Simulation summary

Compound, Symmetry, System, Theory, Remark, ΔE_sub [eV]
Mg2HgS2Se, "P3m1, No. 156", "point defect Sb_Se, 1 out of 4", RPBE, doubtful: it includes the strain energy of another functional's geometry, 1.69